DFT results

Q: What does SCAN give for GaAlP₂ [No. 156]?
A: The lowest zone-center optical phonon frequency (negative if imaginary) is 96.21 cm⁻¹.

Task: estimate the PBE result for PdTe2 [P-3m1] (at 1.5 GPa).
Answer: lowest zone-center optical phonon frequency (negative if imaginary) 74.04 cm⁻¹

Q: What does vdW-DF-cx give for K2ClBr [R-3m]?
A: The lowest zone-center optical phonon frequency (negative if imaginary) is 87.77 cm⁻¹.

Task: estimate the MACE-MPA-0 (machine-learned potential) result for Sr₂ScTaO₆ [No. 25].
Answer: lowest zone-center optical phonon frequency (negative if imaginary) -56.15 cm⁻¹

Task: estimate the PBE result for Al₂NP [No. 156] (at 15 GPa).
Answer: lowest zone-center optical phonon frequency (negative if imaginary) 49.01 cm⁻¹

Task: estimate the SevenNet-0 (machine-learned potential) result for MgZnF₄ [No. 65].
Answer: lowest zone-center optical phonon frequency (negative if imaginary) 80.33 cm⁻¹

Q: What does PBE give for zinc-blende SiSn (+2% axial strain along [111] at fixed cross-section)?
A: The lowest zone-center optical phonon frequency (negative if imaginary) is 322.8 cm⁻¹.

Q: What does PET-MAD-S 1.6 (machine-learned potential) give for Cr3Ir [Pm-3n]?
A: The lowest zone-center optical phonon frequency (negative if imaginary) is -71.21 cm⁻¹.